Within r²SCAN, Cu₄Re₆Te₃S₈ (No. 167) is found to have a shear modulus of 22 GPa and a Young's modulus of 57 GPa.

GeIrS (P21/c) was studied in r²SCAN+rVV10, where its shear modulus equals 110 GPa and its Young's modulus equals 272 GPa.

Within r²SCAN, BSO₄F (No. 143) is found to have a shear modulus of 20 GPa and a Young's modulus of 48 GPa.

InSiSe₃ (No. 12) was studied in r²SCAN+rVV10, where its shear modulus equals 18 GPa and its Young's modulus equals 46 GPa.

SnW₂O₈ (No. 13) was studied in r²SCAN, where its shear modulus equals 60 GPa and its Young's modulus equals 153 GPa.

Nb2PdTe6 (C2/m) was studied in r²SCAN, where its shear modulus equals 16 GPa and its Young's modulus equals 41 GPa.

GeB₄Se₄ (No. 82) was studied in r²SCAN+rVV10, where its shear modulus equals 84 GPa and its Young's modulus equals 196 GPa.

Within r²SCAN, PaRu₃B (No. 221) is found to have a shear modulus of 118 GPa and a Young's modulus of 305 GPa.

Rb₃Ag₂GaS₄ (No. 33) was studied in r²SCAN+rVV10, where its shear modulus equals 9 GPa and its Young's modulus equals 23 GPa.

La8Mg2P3S6 (R-3m) was studied in GGA-PBEsol, where its shear modulus equals 45 GPa and its Young's modulus equals 114 GPa.

Within r²SCAN, RbKBaCu (No. 164) is found to have a shear modulus of 3 GPa and a Young's modulus of 7 GPa.

Within r²SCAN+rVV10, Be₉Sb₂SiTe₈ (No. 115) is found to have a shear modulus of 43 GPa and a Young's modulus of 105 GPa.

Within LDA, Ba3Nd2F12 (P-6) is found to have a shear modulus of 30 GPa and a Young's modulus of 79 GPa.

Within r²SCAN+rVV10, Mg3AsP (P3m1) is found to have a shear modulus of 28 GPa and a Young's modulus of 74 GPa.

Ba₉O₈ (No. 139) was studied in r²SCAN+rVV10, where its shear modulus equals 34 GPa and its Young's modulus equals 87 GPa.

Within r²SCAN, lanthanum gallium garnet (La₃Ga₅O₁₂) (No. 230) is found to have a shear modulus of 76 GPa and a Young's modulus of 197 GPa.

La₃Bi₂Te₃ (No. 193) was studied in r²SCAN+rVV10, where its shear modulus equals 13 GPa and its Young's modulus equals 37 GPa.

Ba₃CeTe₇ (No. 44) was studied in r²SCAN+rVV10, where its shear modulus equals 15 GPa and its Young's modulus equals 38 GPa.

Within r²SCAN+rVV10, FeCrO2(OH)2 (R3m) is found to have a shear modulus of 43 GPa and a Young's modulus of 116 GPa.

Within r²SCAN, PbBiSbTe (No. 160) is found to have a shear modulus of 18 GPa and a Young's modulus of 44 GPa.

LiCu₁₂Al₁₆ (No. 217) was studied in GGA-PBEsol, where its shear modulus equals 27 GPa and its Young's modulus equals 74 GPa.

Rb₅NiO₄ (No. 61) was studied in r²SCAN+U, where its shear modulus equals 10 GPa and its Young's modulus equals 26 GPa.

KMgBO3 (P213) was studied in r²SCAN+rVV10, where its shear modulus equals 27 GPa and its Young's modulus equals 70 GPa.

Within r²SCAN, Y5Pt4AuSnSb4 (I-4) is found to have a shear modulus of 49.2 GPa and a Young's modulus of 127 GPa.